Calculated properties

Q: What does r2SCAN give for VW5Mo6 (space group No. 71)?
A: The density of states within about 0.4 eV of the Fermi level is 0.471 states/eV per atom.

Task: estimate the TASK result for a (0 1 0)-oriented surface of YHOSe (space group No. 11) (17.8 Å thick).
Answer: electron affinity 1.19 eV

Task: estimate the rVV10 result for a free-standing 2D crystal of HfVSe3Te (space group No. 8) (2L).
Answer: density of states within about 0.2 eV of the Fermi level 0.510 states/eV per atom, spin polarisation near the Fermi level 71.69 % and largest spin moment on one atom 1.389 μB

Q: What does r2SCAN give for the neutral S vacancy (V_S) in Ti6CoS2 (space group No. 157) (27-atom supercell)?
A: The mean outward shift of the defect site's first shell of neighbours is 0.045 Å and the largest shift of a host atom is 0.116 Å.

Task: estimate the r2SCAN+SOC result for a neutral Ir-on-La antisite (4-fold site) in La3IrAu (space group Cmcm) (30-atom cell).
Answer: density of states within about 0.4 eV of the Fermi level 0.818 states/eV per atom

Task: estimate the LDA result for Ti2MoNi9 (space group P4/mmm).
Answer: density of states within about 0.4 eV of the Fermi level 1.141 states/eV per atom

Task: estimate the MACE-MPA-0 (machine-learned potential) result for Co11Cu3 (space group No. 187).
Answer: shear modulus (Hill average) 76.74 GPa, Young's modulus (Hill average) 201.3 GPa, elastic constant C11 301.2 GPa, elastic constant C12 153.2 GPa, elastic constant C13 91.22 GPa and elastic constant C33 333.2 GPa

Task: estimate the HSE06 result for a Fe dopant on a Si site (Fe_Si) in low quartz (SiO2) (1 in every 9 substituted).
Answer: calculated gap between filled and empty levels 2.300 eV, net spin moment of the cell 4 μB and largest spin moment on one atom 3.234 μB